First-principles data

PBE0-D3(BJ)/SMD//B3LYP-D4 predicts that the SiH$_{3}$-SiH$_{3}$/NH$_{2}$O⁻ etch reaction (silicon cluster model, Si-Si bond breaking, aqueous) (associative pathway, 3 additional explicit waters, etchant concentration 1 mol/L) (remark: this method missed its lab check; no saddle was found, so a constrained structure stands in for it) has a G$_{rel}$ of the 1st TS (forming Si–O bond, 25 °C, zero at separated reactants) of 26.1 kJ/mol.